Compound  Case  Theory  Result
reaction Al(N(CH3)2)2(iPr-amd)* → Al(N(CH3)2)(iPr-amd)* + N(CH3)2* on Al-terminated NiAl(100)  iPr-amd: N,N'-diisopropylacetamidinate  rev-vdW-DF2  length of the breaking Al-N bond in the transition state 2.75 Å; magnitude of the TS imaginary frequency with the slab atoms held fixed 51 cm^-1; zero-point energy correction to the forward activation energy 0.00 eV
Al–ligand bond scission in adsorbed Al(N(CH3)2)3Cl yielding surface-bound Al(N(CH3)2)2Cl and N(CH3)2 fragments on Al/Ru-terminated RuAl(110)  -  rev-vdW-DF2  length of the breaking Al-N bond in the transition state 2.59 Å; magnitude of the TS imaginary frequency with the slab atoms held fixed 74 cm^-1; net atomic Bader charges summed over the adsorbate in the transition state -0.48 e; zero-point energy correction to the forward activation energy -0.03 eV
reaction Al(N(CH3)2)(dmap)* → Al(dmap)* + N(CH3)2* on Al/Cu-terminated η2-CuAl(001) (axes b < c < a)  dmap: 1-dimethylamino-2-propoxide  rev-vdW-DF2  length of the breaking Al-N bond in the transition state 3.21 Å; magnitude of the TS imaginary frequency with the slab atoms held fixed 117 cm^-1; net atomic Bader charges summed over the adsorbate in the transition state -0.97 e; zero-point energy correction to the forward activation energy -0.07 eV